## the aqueous cleavage of the Si-C bond of SiF3-CH(SiH3)2 (a cluster model of SiC or SiCO) by HF2⁻, 3 further explicit waters, etchant at 1 mol/L, associative path
PBE0-D3(BJ)/SMD//B3LYP-D4 results
remark: this method missed its lab check
Gibbs free energy of the reactant complex relative to the separated reactants at 25 °C: 28.0 kJ/mol
ΔG$_{TS1}$ relative to the sum of the isolated reactants (Si–F bond making, T = 25 °C): 35.4 kJ/mol
G$_{rel}$ of the 1st intermediate (adduct, T = 25 °C, referenced to separated reactants): -4.2 kJ/mol
ΔG(separated reactants → TS2) for Si–F bond formation with transfer of H at 25 °C: 29.0 kJ/mol
Gibbs free energy of the second intermediate (adduct) relative to the separated reactants at 25 °C: 22.0 kJ/mol
Gibbs energy of the third transition state relative to the separated reactants (Si-C breaks and 3 H transfers, 25 °C): 102.2 kJ/mol